Simulation summary

[LDA] anti-CdI2-type dititanium oxide: density of states within about 0.2 eV of the Fermi level = 0.374 states/eV per atom, mean Fermi velocity = 3.670 10⁵ m/s